HSE06 with spin–orbit coupling predicts that the interface of In0.375Ga0.625As with AlAs0.75Sb0.25 (substrate: In0.25Al0.75As(001)) has a conduction band offset Ec(AlAs0.75Sb0.25) − Ec(In0.375Ga0.625As) of 0.609 eV, a valence band offset Ev(In0.375Ga0.625As) − Ev(AlAs0.75Sb0.25) of 0.239 eV, a calculated band gap of In0.375Ga0.625As of 0.764 eV and a calculated band gap of AlAs0.75Sb0.25 of 1.61 eV.